WMoS3Se in Cm, sheet, 3 layers
functional: HSE06+D3(BJ)
remark: doubtful
IP: 6.08 eV

AlSb in Cm, (010) surface, 9.6 Å film
functional: HISS
near-Fermi-level density of states (DOS, window half-width ≈ 0.2 eV): 0.113 states/eV per atom

Ag₂Au₂Sr in I4/mmm, copper substituting for silver, 1 out of 10
functional: HSE
near-Fermi-level density of states (DOS, window half-width ≈ 0.4 eV): 0.292 states/eV per atom

SrCoGe2O6 in C2/c, (001) surface, 5.3 Å film
functional: GGA-PBEsol
net magnetic moment μ: 0.30 μB per atom

AcHO₂ in P2₁/m, (100) face, 17.3-Å-thick slab
functional: r²SCAN
calculated minimum direct band gap: 3.753 eV

Al₃Cu₂NiHf₂Sc in Amm2, (010) face, 11.1-Å-thick slab
functional: GGA-PBEsol
surface formation energy: 2.29 J m⁻²

ZnCd₅S₄Se₂ in P3m1, neutral vacant sulfur site (site 1 of 4), 36-atom simulation cell
functional: HSE
calculated maximum gap around the Fermi energy: 1.716 eV
calculated ε(lowest unoccupied) − ε(highest occupied): 1.716 eV

InCuMgTe₃ in Cm
functional: PET-OMat-S (machine-learned potential)
min. optical phonon freq. at Γ (imag. as negative): 42.36 1/cm

Pt3Cu in Cmmm, neutral Pt vacancy (next to 4 Cu and 8 Pt), 32-atom cell
functional: r²SCAN
near-Fermi-level density of states (DOS, window half-width ≈ 0.4 eV): 0.916 states/eV per atom

Ir₆Sc₂B in Fm3̄m, niobium substituting for scandium, 1 out of 8
functional: HSE
near-Fermi-level density of states (DOS, window half-width ≈ 0.4 eV): 0.283 states/eV per atom

V₂Sc₂GeSi in P4mm
functional: GGA-PBEsol
near-Fermi-level density of states (DOS, window half-width ≈ 0.4 eV): 0.823 states/eV per atom
spin polarization near EF: 0.06 %
largest on-site spin moment: 0.164 μB

TaWS3Se in Pm, sheet, 2 layers
functional: vdW-DF2
calculated energy gap: 0.00 eV

In₃HfSc₂ in P4/mmm, (101) face, 6.1-Å-thick slab
functional: HSE12s
work function Φ: 3.76 eV

BiBaS₂F in P4/nmm, (100) face, 10.3-Å-thick slab
functional: HSE
CBM depth below vacuum: 4.44 eV

CuNi₃ in Pmm2
functional: r²SCAN
near-Fermi-level density of states (DOS, window half-width ≈ 0.4 eV): 1.093 states/eV per atom
spin polarization near EF: -69.99 %
largest on-site spin moment: 0.723 μB

AlNaRb₂H₆ in Fm3̄m, neutral hydrogen self-interstitial, 40-atom host supercell, chemical potentials taken from the elemental phases
functional: r2SCAN+D3(BJ)
formation energy: 2.00 eV